Simulation summary

At the r2SCAN+rVV10 level, Fe incorporated on the Al sublattice (FeAl) in zinc-blende AlSb shows a nearest-neighbor Fe-Sb distance (charge state 0) of 2.62 angstrom, an off-center displacement of Fe (charge state 0) of 0.06 angstrom, a nearest-neighbor Fe-Sb distance (charge state -1) of 2.61 angstrom, an off-center displacement of Fe (charge state -1) of 0.06 angstrom, a nearest-neighbor Fe-Sb distance (charge state -2) of 2.55 angstrom and an off-center displacement of Fe (charge state -2) of 0.02 angstrom.